asymmetric 52.2° grain boundary (5 -11 3)/(-5 -9 7) (Σ31) in fcc Rh by r2SCAN + Landauer transport (remark: this method missed its lab check) → specific resistance 0.396 fΩ m², mean probability of electron backscattering into the (5 1̄1 3) grain for incidence from that grain 48.8 %, mean probability of electron backscattering into the (5̄ 9̄ 7) grain for incidence from that grain 46.7 %, areal Landauer conductance 1.206 ×10¹⁵ S/m²
bcc-Mo(110)/C40-VSi₂(0001) heterointerface, sequence from the lowest layer up, 10:4 near-coincidence of surface cells, strains within 0.8%, 4° rotation between one crystal's close-packed rows and the next's by PBEsol + Landauer transport (remark: the same calculation in r2SCAN missed its lab check on sharp joins of pure metals; an idealized interface) → specific resistance 2.33 fΩ m², R̄ (incident from bottom Mo) 78.5 %, mean interface reflection probability for electrons from the upper VSi₂ 41.9 %, areal Landauer conductance 0.2582 ×10¹⁵ S/m²
antiphase boundary on (0 0 1) with displacement vector 1/2[1 0 0] in fluorite PtAl2 by r2SCAN + Landauer transport (remark: this method missed its lab check on pure metals' clean boundaries) → specific resistance 0.499 fΩ m², mean electron reflectance 31.6 %, areal Landauer conductance 0.6332 ×10¹⁵ S/m²
the C54 TiSi2(001) / 15.3 O atoms per nm² / C54 TiSi2(001) junction, listed from the bottom up, close-packed rows parallel, with a the shortest axis and c the longest by PBEsol + Landauer transport (remark: the same calculation in r2SCAN missed its lab check on sharp joins of pure metals; an idealized interface; a lower structure may exist) → specific resistance 8.76 fΩ m², mean electron reflectance 82.5 %, areal Landauer conductance 0.09422 ×10¹⁵ S/m²
bcc Mo(110) / Pnma Ru2Si(010) junction, sequence from the lowest layer up, 11:2 near-coincidence of surface cells, strains within 0.4%, 6° rotation between one crystal's close-packed rows and the next's by PBEsol + Landauer transport (remark: the same calculation in r2SCAN missed its lab check on sharp joins of pure metals; an idealized interface; may not be converged) → specific resistance 1.42 fΩ m², R̄ (incident from bottom Mo) 66.5 %, mean interface reflection probability for electrons from the upper Ru₂Si 46.5 %, areal Landauer conductance 0.3974 ×10¹⁵ S/m²
the Σ41 (540)[001] symmetric tilt grain boundary in bcc Mo by r2SCAN + Landauer transport (remark: this method missed its lab check) → specific resistance 0.514 fΩ m², mean electron reflectance 37.6 %, areal Landauer conductance 0.7311 ×10¹⁵ S/m²
(211) TB in NiSi (MnP structure) by r2SCAN + Landauer transport (remark: this method missed its lab check on pure metals' clean boundaries) → specific resistance 1.50 fΩ m², mean electron reflectance 48.4 %, areal Landauer conductance 0.3232 ×10¹⁵ S/m²
Σ3 (11-1)/(-1-15)[1-10] asymmetric tilt grain boundary in rock-salt ZrN by PBEsol + Landauer transport (remark: the same calculation in r2SCAN missed its lab check on pure metals' clean boundaries; a lower structure may exist) → specific resistance 1.85 fΩ m², mean probability of electron backscattering into the (111̄) grain for incidence from that grain 68.7 %, mean probability of electron backscattering into the (1̄1̄5) grain for incidence from that grain 66.2 %, areal Landauer conductance 0.3655 ×10¹⁵ S/m²
C54 TiSi2(001) / 7.7 O atoms per nm² / bcc Mo(110) junction, bottom first and top last, 4:11 matched surface cells, strain ε_max = 2%, close-packed directions offset by 13° from each crystal to the one above, unit cell with a shortest and c longest by r2SCAN + Landauer transport (remark: this method missed its lab check on sharp joins of pure metals; an idealized interface; a lower structure may exist) → specific resistance 3.39 fΩ m², average electron backscattering probability at the interface for incidence from the lower TiSi₂ 60.5 %, average reflection probability R for electrons incident from the upper Mo side 81.8 %, areal Landauer conductance 0.2100 ×10¹⁵ S/m²
Σ5 (740)/(810)[001] asymmetric tilt grain boundary in fcc Cu by PBEsol + Landauer transport (remark: the same calculation in r2SCAN missed its lab check) → specific resistance 0.195 fΩ m², mean probability of electron backscattering into the (740) grain for incidence from that grain 19.6 %, mean probability of electron backscattering into the (810) grain for incidence from that grain 16.8 %, areal Landauer conductance 0.9341 ×10¹⁵ S/m²
asymmetric 48.9° grain boundary (1 -4 0)/(-10 -2 7) (Σ51) in fcc Al by PBEsol + Landauer transport (remark: the same calculation in r2SCAN missed its lab check) → specific resistance 0.348 fΩ m², mean probability of electron backscattering into the (1 4̄ 0) grain for incidence from that grain 35.9 %, mean probability of electron backscattering into the (1̄0 2̄ 7) grain for incidence from that grain 32.8 %, areal Landauer conductance 0.9868 ×10¹⁵ S/m²
Σ51 (117)[1-10] symmetric tilt grain boundary in CsCl-type NiAl by PBEsol + Landauer transport (remark: the same calculation in r2SCAN missed its lab check on pure metals' clean boundaries) → specific resistance 0.472 fΩ m², mean electron reflectance 31.9 %, areal Landauer conductance 0.6763 ×10¹⁵ S/m²
(224̄7)[11̄00] symmetric tilt grain boundary of hcp Ru by r2SCAN + Landauer transport (remark: this method missed its lab check; may not be converged) → specific resistance 0.721 fΩ m², mean electron reflectance 55.9 %, areal Landauer conductance 0.7748 ×10¹⁵ S/m²
bcc Mo(110) / L12 Ni3Si(111) junction, sequence from the lowest layer up, 12:4 near-coincidence of surface cells, strains within 2.5%, 7° rotation between one crystal's close-packed rows and the next's by r2SCAN + Landauer transport (remark: this method missed its lab check on sharp joins of pure metals; an idealized interface; it has moments that may be an artifact) → specific resistance 5.16 fΩ m², R̄ (incident from bottom Mo) 88.1 %, mean interface reflection probability for electrons from the upper Ni₃Si 54.7 %, areal Landauer conductance 0.1385 ×10¹⁵ S/m²
the C11b MoSi2(110) / 7.1 Cl atoms per nm² / C11b MoSi2(110) junction, listed from the bottom up, close-packed rows parallel by LAK + Landauer transport (remark: the same calculation in r2SCAN missed its lab check on sharp joins of pure metals; an idealized interface; sensitive to the cell, as the crystal has few channels) → specific resistance 32.5 fΩ m², mean electron reflectance 77.2 %, areal Landauer conductance 0.02375 ×10¹⁵ S/m²
Al-terminated θ-CuAl2(110) / about 10 Å of melt-quenched TaN / Al-terminated θ-CuAl2(110) junction, minimum-energy sample out of 3 small ones, bottom layer first, close-packed directions ∥ by PBEsol + Landauer transport (remark: the same calculation in r2SCAN missed its lab check on sharp joins of pure metals; a learned potential made the glass) → specific resistance 4.48 fΩ m², mean electron reflectance 80.3 %, areal Landauer conductance 0.1795 ×10¹⁵ S/m²
Σ7 (321)[-111] symmetric tilt grain boundary in fcc Ir by PBEsol + SOC + Landauer transport (remark: the same calculation in r2SCAN missed its lab check) → specific resistance 0.742 fΩ m², mean electron reflectance 58.7 %, areal Landauer conductance 0.7901 ×10¹⁵ S/m²
the asymmetric 21.8° grain boundary (1 -5 3)/(1 -17 5) (Σ21) in CsCl-type RuAl by LAK + Landauer transport (remark: the same calculation in r2SCAN missed its lab check on pure metals' clean boundaries; a lower structure may exist; a form of nearly equal energy has another resistance) → specific resistance 1.48 fΩ m², mean probability of electron backscattering into the (1 5̄ 3) grain for incidence from that grain 66.8 %, mean probability of electron backscattering into the (1 1̄7 5) grain for incidence from that grain 65.5 %, areal Landauer conductance 0.4475 ×10¹⁵ S/m²
(112̄7)[11̄00] symmetric tilt grain boundary of hcp Ti by LDA + Landauer transport (remark: the same calculation in r2SCAN missed its lab check; a lower structure may exist; may depend on the cell's size; its magnetic state is unsure) → specific resistance 3.26 fΩ m², mean electron reflectance 69.8 %, areal Landauer conductance 0.2139 ×10¹⁵ S/m²
the Σ9 (114)[1-10] symmetric tilt grain boundary in bcc V by LDA + Landauer transport (remark: the same calculation in r2SCAN missed its lab check; its magnetic state is unsure; may not be converged) → specific resistance 0.590 fΩ m², mean electron reflectance 56.9 %, areal Landauer conductance 0.9636 ×10¹⁵ S/m²
the Σ11 (113)[1-10] symmetric tilt grain boundary in bcc W by LAK + Landauer transport (remark: the same calculation in r2SCAN missed its lab check; may not be converged) → specific resistance 1.48 fΩ m², mean electron reflectance 52.7 %, areal Landauer conductance 0.3563 ×10¹⁵ S/m²
fcc Cu(001) / Ni-terminated CsCl-type NiAl(001) junction, sequence from the lowest layer up, 5:4 near-coincidence of surface cells, strains within 0.7%, 27° rotation between one crystal's close-packed rows and the next's by PBEsol + Landauer transport (remark: the same calculation in r2SCAN missed its lab check on sharp joins of pure metals; an idealized interface) → specific resistance 0.684 fΩ m², R̄ (incident from bottom Cu) 44.7 %, mean interface reflection probability for electrons from the upper NiAl 38.8 %, areal Landauer conductance 0.6106 ×10¹⁵ S/m²
the Σ3 (11-1)/(-1-15)[1-10] asymmetric tilt grain boundary in rock-salt TaC by LAK + Landauer transport (remark: the same calculation in r2SCAN missed its lab check on pure metals' clean boundaries) → specific resistance 2.83 fΩ m², mean probability of electron backscattering into the (111̄) grain for incidence from that grain 76.8 %, mean probability of electron backscattering into the (1̄1̄5) grain for incidence from that grain 73.9 %, areal Landauer conductance 0.2661 ×10¹⁵ S/m²
Σ13 (431)[-111] symmetric tilt grain boundary in CsCl-type IrAl by PBEsol + Landauer transport (remark: the same calculation in r2SCAN missed its lab check on pure metals' clean boundaries; may not be converged) → specific resistance 9.02 fΩ m², mean electron reflectance 74.7 %, areal Landauer conductance 0.08279 ×10¹⁵ S/m²
fcc rhodium(111) electrodes sandwiching roughly 10 Å of melt-quenched Ta₃SiN₂, selected as lowest-energy of 3 small samples, stacking from the bottom, close-packed rows parallel, aligned leads by LAK + Landauer transport (remark: the same calculation in r2SCAN missed its lab check on sharp joins of pure metals; a learned potential made the glass) → specific resistance 3.38 fΩ m², mean electron reflectance 88.4 %, areal Landauer conductance 0.2611 ×10¹⁵ S/m²
Σ51 (117)[1-10] symmetric tilt grain boundary in fcc Au by r2SCAN + Landauer transport (remark: this method missed its lab check) → specific resistance 0.161 fΩ m², mean electron reflectance 12.3 %, areal Landauer conductance 0.7679 ×10¹⁵ S/m²
MnP-type NiSi(010) / about 10 Å of melt-quenched TaN / MnP-type NiSi(010) junction, minimum-energy sample out of 3 small ones, bottom layer first, close-packed directions ∥ by r2SCAN + Landauer transport (remark: this method missed its lab check on sharp joins of pure metals; a learned potential made the glass) → specific resistance 5.51 fΩ m², mean electron reflectance 75.8 %, areal Landauer conductance 0.1374 ×10¹⁵ S/m²
Mo/TiN/Mo via interface, bcc (110) on both sides, with ≈10 Å of melt-quenched TiN, minimum-energy sample out of 3 small ones, bottom layer first, close-packed directions ∥ by r2SCAN + Landauer transport (remark: this method missed its lab check on sharp joins of pure metals; a learned potential made the glass; the film has reacted with the leads) → specific resistance 4.10 fΩ m², mean electron reflectance 82.6 %, areal Landauer conductance 0.2016 ×10¹⁵ S/m²
fcc Cu(111) / Lu-terminated C15 Al2Lu(111) junction, sequence from the lowest layer up, 13:3 near-coincidence of surface cells, strains within 1.7%, 16° rotation between one crystal's close-packed rows and the next's by LAK + Landauer transport (remark: the same calculation in r2SCAN missed its lab check on sharp joins of pure metals; an idealized interface) → specific resistance 1.39 fΩ m², R̄ (incident from bottom Cu) 67.8 %, mean interface reflection probability for electrons from the upper Al₂Lu 31.8 %, areal Landauer conductance 0.3575 ×10¹⁵ S/m²
the Ta-terminated rock-salt TaN(111) / C11b MoSi2(110) junction, listed from the bottom up, matched at 7:3 surface cells, strained by up to 2.6%, each crystal's close-packed rows turned from the last one's by 19° by LAK + Landauer transport (remark: the same calculation in r2SCAN missed its lab check on sharp joins of pure metals; an idealized interface; may not be converged; sensitive to the cell, as the crystal has few channels) → specific resistance 9.45 fΩ m², average electron backscattering probability at the interface for incidence from the lower TaN 95.9 %, mean interface reflection probability for electrons from the upper MoSi₂ 34.8 %, areal Landauer conductance 0.06912 ×10¹⁵ S/m²
the hcp Ru(0001) / Ti-terminated Mn5Si3-type Ti5Si3(10-10) junction, listed from the bottom up, matched at 17:3 surface cells, strained by up to 2.5%, each crystal's close-packed rows turned from the last one's by 13° by PBEsol + Landauer transport (remark: the same calculation in r2SCAN missed its lab check on sharp joins of pure metals; an idealized interface) → specific resistance 2.62 fΩ m², R̄ (incident from bottom Ru) 86.8 %, mean interface reflection probability for electrons from the upper Ti₅Si₃ 27.9 %, areal Landauer conductance 0.2191 ×10¹⁵ S/m²
Σ9 (111)/(-1-15)[1-10] asymmetric tilt grain boundary in fluorite CoSi2 by LAK + Landauer transport (remark: the same calculation in r2SCAN missed its lab check on pure metals' clean boundaries) → specific resistance 1.78 fΩ m², mean probability of electron backscattering into the (111) grain for incidence from that grain 59.6 %, mean probability of electron backscattering into the (1̄1̄5) grain for incidence from that grain 58.0 %, areal Landauer conductance 0.3304 ×10¹⁵ S/m²